BaLaSiN3 (space group Cmce); DFT-r2SCAN; G 45 GPa; E-modulus 120 GPa
AuIn7Ga8Al16O48 (space group P2), (100) surface; DFT-r2SCAN; surface formation energy 0.59 J/m2
Ca₂Ge₃O₈ (space group R-3c, no. 167), (02-21) slab; DFT-r2SCAN; surface formation energy 1.04 J/m2
Ba₃Hf₂O₇ (space group I4/mmm, no. 139); r²SCAN+rVV10; surface energy weighted by Wulff facet area fractions 1.06 J/m2; relative area of the most exposed facet family in the Wulff construction 46 %; equilibrium crystal shape (ECS) flatness 1.66; elongation of the Wulff shape 1; sphericity (Wulff construction) 0.84; formation energy E_f of 5 nm NPs -3.444 eV/atom